Calculated properties

[r2SCAN+U] InRhTiO5 in Pna21: density ρ = 6.69 g cm⁻³
[DFT (r2SCAN)] rhombohedral Sc3CoPd4SbTe3 in #160: density ρ = 7.21 g cm⁻³, energy relative to competing phases = 187 meV/atom, cohesive energy Ec = 4.34 eV/atom, DOS(EF) = 0.19 per eV per atom
[r2SCAN+U] Fe3O4 in I41/amd: density ρ = 5.02 g cm⁻³, energy relative to competing phases = 15 meV/atom; vs experiment: Fe3O4 (magnetite, Fd-3m): density = 5 g/cm³ (specific gravity of mineral)
[DFT (r2SCAN)] tetragonal CaCo2P2 (calcium cobalt phosphide) in #139: density ρ = 5.19 g cm⁻³, energy relative to competing phases = -42 meV/atom, cohesive energy Ec = 4.52 eV/atom, DOS(EF) = 0.44 per eV per atom
[DFT (r2SCAN)] TiPtCu2 in Pmm2: density ρ = 11.23 g cm⁻³, energy relative to competing phases = 124 meV/atom, cohesive energy Ec = 4.93 eV/atom, DOS(EF) = 0.72 per eV per atom
[r2SCAN+rVV10] triclinic MgMoF8 (magnesium molybdenum fluoride) in #2: density ρ = 3.23 g cm⁻³, energy relative to competing phases = 123 meV/atom, cohesive energy Ec = 4.42 eV/atom
[r2SCAN+U] hexagonal FeInO3 in P63/mmc: density ρ = 6.14 g cm⁻³, energy relative to competing phases = 11 meV/atom
[DFT (r2SCAN)] tetragonal Ba8Mn4Ta2Sb2O23 in #119: density ρ = 6.99 g cm⁻³, cohesive energy Ec = 5.67 eV/atom, DOS(EF) = 0.063 per eV per atom
[DFT (r2SCAN)] monoclinic Ti2B2O7 in #12: density ρ = 3.87 g cm⁻³, energy relative to competing phases = 85 meV/atom, cohesive energy Ec = 6.67 eV/atom
[r2SCAN+rVV10] Ni2Au2Se5 in R-3m: density ρ = 8.58 g cm⁻³, energy relative to competing phases = 117 meV/atom, cohesive energy Ec = 3.57 eV/atom, DOS(EF) = 0.44 per eV per atom
[DFT (r2SCAN)] monoclinic Al2TaO5 (aluminum tantalum oxide) in #14: density ρ = 7.01 g cm⁻³, energy relative to competing phases = 55 meV/atom, cohesive energy Ec = 6.78 eV/atom
[DFT (r2SCAN)] tetragonal HfMoFe4Ga2 intermetallic in #123: density ρ = 9.72 g cm⁻³, energy relative to competing phases = 149 meV/atom, cohesive energy Ec = 4.63 eV/atom, DOS(EF) = 0.45 per eV per atom
[r2SCAN+rVV10] monoclinic Li2IrTeSe5 in #14: density ρ = 6.41 g cm⁻³, energy relative to competing phases = 30 meV/atom, cohesive energy Ec = 3.59 eV/atom, DOS(EF) = 0.36 per eV per atom
[r2SCAN+rVV10] GaAl3O6 in I41/amd: density ρ = 4.43 g cm⁻³, energy relative to competing phases = 3 meV/atom, cohesive energy Ec = 6.20 eV/atom
[DFT (r2SCAN)] orthorhombic GaWN3 (gallium tungsten nitride) in #31: density ρ = 9.36 g cm⁻³, cohesive energy Ec = 5.28 eV/atom
[r2SCAN+rVV10] orthorhombic WMn2Fe2Ge (tungsten manganese iron germanide) in #38: density ρ = 10.26 g cm⁻³, energy relative to competing phases = 140 meV/atom, cohesive energy Ec = 4.84 eV/atom, DOS(EF) = 0.63 per eV per atom